First-principles data

| crystal | symmetry | method | remark | E_form [eV per atom] |
|---|---|---|---|---|
| CdAlInO4 | Imma | mBEEF | - | -2.14 |
| Ti4RhPd | P4/mmm | HSE | doubtful: it includes the strain energy of another functional's geometry | -0.64 |
| ClH2LuS2 | P21/m | AM05 | - | -1.23 |
| Cs2GeS3 | C2/m | GGA-PBEsol | - | -1.01 |
| Mg2PtSrZn | I4mm | GGA-PBEsol | - | -0.46 |
| CuHfIrSc | F-43m | r²SCAN | - | -0.69 |
| CuGaIrMg | F-43m | GGA-PBEsol | - | -0.28 |
| Cd4SSe2Te | Pm | r²SCAN | - | -0.71 |
| K2Li2SSe | Imma | PET-OMAD-S (machine-learned potential) | - | -1.24 |
| Ba3CdSb4Zn | Cm | GGA-PBEsol | - | -0.78 |
| Hf2N4TaZr | Pmm2 | DFT-LDA | doubtful: it includes the strain energy of another functional's geometry | -1.94 |
| SrCaCd2 | Fm-3m | optPBE-vdW | - | -0.39 |
| H2O2SSc2Se | Pm | r²SCAN | - | -2.08 |
| Al9TiY2 | P-3m1 | MS-B86bl | - | -0.39 |
| In6NbSc4Ti | I4/mmm | PET-OMat-S (machine-learned potential) | - | -0.31 |
| scheelite-type yttrium vanadate | I41/a | r²SCAN | - | -3.28 |